Simulation summary

When the aqueous reaction of HF with Si(NH2)2(OH)–NHSiH3 (a molecular model of silicon nitride) to cleave the Si–N linkage (no added explicit water, 1 mol L⁻¹ etchant, alternative associative mechanism to the lowest-lying path found) is calculated with DLPNO-CCSD(T)/CBS//B3LYP-D4 plus ωB97M-V/SMD solvation (remark: this method missed its lab check; ωB97M-V's Si-N barriers are far below those from measured etch rates), the Gibbs energy barrier at 25 °C (largest rise from the reactants or any minimum reached first) is 129.0 kJ/mol.

When the Si–H bond-breaking reaction of the model silicon cluster Si(SiH3)3-H with OH⁻ in water (microsolvated with 1 extra explicit H₂O, c(etchant) = 1 mol L⁻¹, associative mechanism, an alternative to the lowest path found) is calculated with PBE0-D3(BJ)/SMD//B3LYP-D4 (remark: this method missed its lab check; with so few waters the barrier may be far off), the Gibbs energy barrier at 25 °C (largest rise from the reactants or any minimum reached first) is 56.5 kJ/mol.

We ran PBE0-D3(BJ)/SMD//B3LYP-D4 on Ti–N bond scission by HF(aq) in the TiF3-NHTi(OH)3 cluster model of an oxidized Ti nitride surface (3 additional explicit waters, etchant concentration 1 mol/L, via initial coordination of the entering group to the metal) (remark: this method missed its lab check; the metal has fewer neighbors than in many solids, so may react far more easily than its film; the metal may hold too few waters; ωB97M-V's barriers on metals are below measured ones; forms with a further bridge, which can be much lower, were left out) and found that its Gibbs energy barrier at 25 °C (largest rise from the reactants or any minimum reached first) is 38.3 kJ/mol and its log10 of the Eyring rate per bond in s⁻¹ (25 °C, 1 mol/L of etchant) is 6.1.

We ran LC-ωPBE-D3(BJ)/SMD//B3LYP-D4 on cleavage of Hf–O in Hf(OH)3–OAl(OH)2(H2O) by HF2⁻ (aq.), doped or mixed HfO2 cluster model (3 additional explicit waters, etchant concentration 1 mol/L, via initial coordination of the entering group to the metal) (remark: this method missed its lab check; the metal has fewer neighbors than in many solids, so may react far more easily than its film; the metal may hold too few waters; ωB97M-V's barriers on metals are below measured ones; forms with a further bridge, which can be much lower, were left out) and found that its Gibbs energy barrier at 25 °C (largest rise from the reactants or any minimum reached first) is 43.6 kJ/mol and its log10 of the Eyring rate per bond in s⁻¹ (25 °C, 1 mol/L of etchant) is 5.2.

We ran ωB97M-V/C-PCM//B3LYP-D4 on the acid hydrolysis of the Si–Cl bond in Si(SiH3)3–Cl (a cluster model of halogen-etched silicon) by H3O⁺ in aqueous solution (no explicit water beyond the model, etchant concentration 1 mol·L⁻¹, direct mechanism, no adduct formed) (remark: this method missed its lab check; with so few waters the barrier may be far off) and found that its Gibbs energy barrier at 25 °C (largest rise from the reactants or any minimum reached first) is 170.3 kJ/mol and its log10 of the Eyring rate per bond in s⁻¹ (25 °C, 1 mol/L of etchant) is -17.0.

When the aqueous oxidation of the Ge-H bond of GeH3-H by peracetic acid with HF (3 further explicit waters, etchant at 1 mol/L, its parts already together, one-step oxidation) is calculated with PBE0-D3(BJ)/SMD//B3LYP-D4 (remark: this method missed its lab check; B3LYP-D4 and ωB97M-V disagree, so the saddle may be misplaced; ωB97M-V's barriers for Ge and SiGe are far above those from measured etch rates), the Gibbs energy barrier at 25 °C (largest rise from the reactants or any minimum reached first) is 104.4 kJ/mol and the log10 of the Eyring rate per bond in s⁻¹ (25 °C, 1 mol/L of preassociated etchant) is -5.5.

When the NH3-assisted Si(OH)2F-NHSiH3 + H2O reaction (aqueous Si–N cleavage, silicon nitride cluster model) (3 additional explicit H₂O, etchant at 1 mol L⁻¹, alternative pathway (associative) rather than the lowest found) is calculated with ωB97M-V/C-PCM//B3LYP-D4 (remark: this method missed its lab check; a structure keeps a stray imaginary mode; ωB97M-V's Si-N barriers are far below those from measured etch rates), the Gibbs energy barrier at 25 °C (largest rise from the reactants or any minimum reached first) is 37.7 kJ/mol.

We ran ωB97M-V/C-PCM//B3LYP-D4 on the breaking of the Si-N bond in a cluster model of SiCN, Si(CH3)2(NH2)-NHSiH3, by H3PO4 with H3O⁺ participation in the aqueous phase (associative mechanism, not the lowest pathway located, 3 additional explicit waters, preformed etchant complex at 1 mol/L) (remark: this method missed its lab check; rough, as a constrained structure stands in for a saddle; ωB97M-V's Si-N barriers are far below those from measured etch rates) and found that its Gibbs energy barrier at 25 °C (largest rise from the reactants or any minimum reached first) is 47.4 kJ/mol.

We ran ωB97M-V/SMD//B3LYP-D4 on HF-induced Si–H bond breaking in the silicon model cluster Si(SiH3)3–H in water (1 M etchant, 4 more waters treated explicitly, associative channel) (remark: this method missed its lab check) and found that its Gibbs energy barrier at 25 °C (largest rise from the reactants or any minimum reached first) is 92.5 kJ/mol, its log10 of the Eyring rate per bond in s⁻¹ (25 °C, 1 mol/L of etchant) is -3.4 and its log10 of the second-order Eyring rate constant per bond in L mol⁻¹ s⁻¹ (25 °C, dilute limit) is -3.4.

We ran ωB97M-V/C-PCM//B3LYP-D4 on Si-N bond breaking by H2O (aqueous, Si3N4 cluster model Si(OH)3-NHSi(NH2)3) (pure water, 3 explicit water molecules added, via the associative pathway) (remark: this method missed its lab check; ωB97M-V's Si-N barriers are far below those from measured etch rates) and found that its Gibbs energy barrier at 25 °C (largest rise from the reactants or any minimum reached first) is 84.2 kJ/mol and its log10 of the Eyring rate per bond in s⁻¹ (25 °C, in pure water) is -2.0.

When the Hf-O bond-breaking reaction in wet etching of Hf silicate by aqueous H3PO4 (cluster model Hf(OSiH3)2(OH)-OSiH3) (3 additional explicit waters, etchant concentration 1 mol/L, via initial coordination of the entering group to the metal) is calculated with r2SCAN-D4/SMD//B3LYP-D4 (remark: this method missed its lab check; the metal has fewer neighbors than in many solids, so may react far more easily than its film; the metal may hold too few waters; ωB97M-V's barriers on metals are below measured ones; forms with a further bridge, which can be much lower, were left out), the Gibbs energy barrier at 25 °C (largest rise from the reactants or any minimum reached first) is 56.1 kJ/mol and the log10 of the Eyring rate per bond in s⁻¹ (25 °C, 1 mol/L of etchant) is 3.0.

When the aqueous oxidation of the Si-Si bond of SiH(OH)-SiH2 in the ring SiH(OH)(SiH2)5 (a cluster model of amorphous silicon) by H2O2 (3 further explicit waters, etchant at 1 mol/L, multistep oxidation) is calculated with ωB97M-V/SMD//B3LYP-D4 (remark: this method missed its lab check), the Gibbs energy barrier at 25 °C (largest rise from the reactants or any minimum reached first) is 89.4 kJ/mol, the log10 of the Eyring rate per bond in s⁻¹ (25 °C, 1 mol/L of etchant) is -2.9 and the log10 of the second-order Eyring rate constant per bond in L mol⁻¹ s⁻¹ (25 °C, dilute limit) is -2.9.

We ran LC-ωPBE-D3(BJ)/SMD//B3LYP-D4 on the aqueous HF + H3PO4 etch step that breaks the Si-O bond of the SiO2 model cluster Si(OSiH3)3-OSiH3 (microsolvated by 3 additional H2O, c(preassociated etchant) = 1 mol/L, associative path) (remark: this method missed its lab check) and found that its Gibbs energy barrier at 25 °C (largest rise from the reactants or any minimum reached first) is 70.6 kJ/mol and its log10 of the Eyring rate per bond in s⁻¹ (25 °C, 1 mol/L of preassociated etchant) is 0.4.

We ran r2SCAN-D4/SMD//B3LYP-D4 on aqueous-phase scission of the silicon–oxygen bond in Si(OSiH3)3-OH (a molecular model for SiO2) by NH3 (1 M etchant, 3 more waters treated explicitly, associative channel) (remark: this method missed its lab check) and found that its Gibbs energy barrier at 25 °C (largest rise from the reactants or any minimum reached first) is 121.1 kJ/mol and its log10 of the Eyring rate per bond in s⁻¹ (25 °C, 1 mol/L of etchant) is -8.4.

We ran ωB97M-V/SMD//B3LYP-D4 on the aqueous cleavage of the Hf-O bond of HfF3-OHf(OH)3 (a cluster model of HfO2) by F⁻ (3 further explicit waters, etchant at 1 mol/L, an alternative to the lowest path found, a path on which the metal first binds the new group) (remark: this method missed its lab check; the metal has fewer neighbors than in many solids, so may react far more easily than its film; the metal may hold too few waters; ωB97M-V's barriers on metals are below measured ones; forms with a further bridge, which can be much lower, were left out) and found that its Gibbs energy barrier at 25 °C (largest rise from the reactants or any minimum reached first) is 71.9 kJ/mol.

We ran LC-ωPBE-D3(BJ)/SMD//B3LYP-D4 on the Si-O bond-breaking step in wet etching of low-k SiCOH (modeled by the Si(CH3)F2-OSiH3 cluster) by HF in water (1 M etchant, 3 more waters treated explicitly, associative channel) (remark: this method missed its lab check) and found that its Gibbs energy barrier at 25 °C (largest rise from the reactants or any minimum reached first) is 54.3 kJ/mol and its log10 of the Eyring rate per bond in s⁻¹ (25 °C, 1 mol/L of etchant) is 3.3.

We ran DLPNO-CCSD(T)/CBS//B3LYP-D4 plus ωB97M-V/SMD solvation on Si–Si bond rupture in aqueous medium with OH⁻ as the etching species (silicon represented by the cluster Si(SiH3)F2–SiH3) (2 additional explicit H₂O, etchant at 1 mol L⁻¹, alternative pathway (associative) rather than the lowest found) (remark: this method missed its lab check; rough, as a constrained structure stands in for a saddle) and found that its Gibbs energy barrier at 25 °C (largest rise from the reactants or any minimum reached first) is 39.9 kJ/mol.

When the breaking of the Si–N bond by two molecules of aqueous HF in a Si(NHSiH3)2(NH2)-NH2 cluster representing silicon nitride (microsolvated by 3 additional H2O, c(preassociated etchant) = 1 mol/L, associative path) is calculated with ωB97M-V/SMD//B3LYP-D4 (remark: this method missed its lab check; ωB97M-V's Si-N barriers are far below those from measured etch rates), the Gibbs energy barrier at 25 °C (largest rise from the reactants or any minimum reached first) is 34.3 kJ/mol and the log10 of the Eyring rate per bond in s⁻¹ (25 °C, 1 mol/L of preassociated etchant) is 6.8.

When the aqueous cleavage of the Si-N bond of Si(OH)3-NH2 (a cluster model of silicon nitride) by HF2⁻ (no further explicit waters, etchant at 1 mol/L, associative path) is calculated with DLPNO-CCSD(T)/CBS//B3LYP-D4 plus ωB97M-V/SMD solvation (remark: this method missed its lab check; with so few waters the barrier may be far off; ωB97M-V's Si-N barriers are far below those from measured etch rates), the Gibbs energy barrier at 25 °C (largest rise from the reactants or any minimum reached first) is 44.2 kJ/mol and the log10 of the Eyring rate per bond in s⁻¹ (25 °C, 1 mol/L of etchant) is 5.0.

We ran ωB97M-V/SMD//B3LYP-D4 on the aqueous cleavage of the Ge-Ge bond of GeH2(GeH3)-GeH3 (a cluster model of germanium) by HF2⁻ (no further explicit waters, etchant at 1 mol/L, direct path with no adduct) (remark: this method missed its lab check; with so few waters the barrier may be far off; ωB97M-V's barriers for Ge and SiGe are far above those from measured etch rates) and found that its Gibbs energy barrier at 25 °C (largest rise from the reactants or any minimum reached first) is 131.8 kJ/mol, its log10 of the Eyring rate per bond in s⁻¹ (25 °C, 1 mol/L of etchant) is -10.3 and its log10 of the second-order Eyring rate constant per bond in L mol⁻¹ s⁻¹ (25 °C, dilute limit) is -10.3.

When the aqueous oxidation of the Si-Si bond of Si(OH)3-SiH2PH2 (a cluster model of phosphorus-doped silicon) by peracetic acid (3 further explicit waters, etchant at 1 mol/L, multistep oxidation) is calculated with ωB97M-V/C-PCM//B3LYP-D4 (remark: this method missed its lab check), the Gibbs energy barrier at 25 °C (largest rise from the reactants or any minimum reached first) is 83.2 kJ/mol and the log10 of the Eyring rate per bond in s⁻¹ (25 °C, 1 mol/L of etchant) is -1.8.

When the cleavage of the In–N bond by aqueous F⁻ in the In(NH2)2(NH3)-NHIn(NH2)2(NH3) cluster model of InN (3 additional explicit waters, etchant concentration 1 mol/L, via initial coordination of the entering group to the metal) is calculated with r2SCAN-D4/SMD//B3LYP-D4 (remark: this method missed its lab check; the metal has fewer neighbors than in many solids, so may react far more easily than its film; the metal may hold too few waters; ωB97M-V's barriers on metals are below measured ones; forms with a further bridge, which can be much lower, were left out), the Gibbs energy barrier at 25 °C (largest rise from the reactants or any minimum reached first) is 42.8 kJ/mol and the log10 of the Eyring rate per bond in s⁻¹ (25 °C, 1 mol/L of etchant) is 5.3.

When the aqueous cleavage of the Si-O bond of SiF3-OSn(OH)3 (a cluster model of a silicate of Sn) by OH⁻ (3 further explicit waters, etchant at 1 mol/L, an alternative to the lowest path found, associative path) is calculated with LC-ωPBE-D3(BJ)/SMD//B3LYP-D4 (remark: this method missed its lab check; the metal has fewer neighbors than in many solids, so may react far more easily than its film; the metal may hold too few waters; forms with a further bridge, which can be much lower, were left out), the Gibbs energy barrier at 25 °C (largest rise from the reactants or any minimum reached first) is 38.7 kJ/mol.

We ran PBE0-D3(BJ)/SMD//B3LYP-D4 on the aqueous etch step in which H3PO4 plus H3O⁺ breaks the Si-O bond of Si(OH)2F-OH (microsolvated by 3 additional H2O, c(preassociated etchant) = 1 mol/L, associative path) (remark: this method missed its lab check) and found that its Gibbs energy barrier at 25 °C (largest rise from the reactants or any minimum reached first) is 48.7 kJ/mol and its log10 of the Eyring rate per bond in s⁻¹ (25 °C, 1 mol/L of preassociated etchant) is 4.3.